Computed values

| Formula | Symmetry | System | Theory | Remark | Result |
|---|---|---|---|---|---|
| wurtzite ZnO | P63mc | N on O's site next to S on O's site, charge +2, spin 1/2, about C1 symmetry, nucleus: Zn with 3 O at 1.92 to 1.95 Å and 1 S at 2.33 Å, 3.24 Å from the atom with the most spin | DD-PBE0 on HSE06 geometries | - | eQV_zz/h (⁶⁷Zn) 27.1 MHz; net unpaired spin inside the atomic Voronoi polyhedron 0.006 electrons |
| gaseous TaMeCl2 | - | name: dichloro(methyl)tantalum | binary-encounter-Bethe (BEB) theory on G0W0 levels//ωB97X-D3(BJ) | not checked against measurements; a ground state's spin is unsure | total electron-impact ionization cross section at 8 eV 0.0748 Å²; total electron-impact ionization cross section at 10 eV 0.497 Å²; total electron-impact ionization cross section at 12 eV 1.06 Å²; total electron-impact ionization cross section at 15 eV 3.19 Å²; total electron-impact ionization cross section at 20 eV 7.09 Å²; total electron-impact ionization cross section at 30 eV 11.9 Å² |